Computed values

| compound | system | theory | remark | F 1s BE (vs. E$_{vac}$ of the adsorbate-free surface, one-point calibration to experiment) [eV] |
|---|---|---|---|---|
| clean monoclinic HfO$_{2}$(-111) surface | F atom (in F5W; bonded to W; 2.8 Å above the adsorbate-free surface's top heavy atom) of the adsorbed product of the step WF6 → WF5* + F*, adsorbate coverage of 0.76 per nm² | r²SCAN ΔSCF on r²SCAN+rVV10 geometries | its lab check passed, but had no case like this; the product may have lower forms | 690.08 |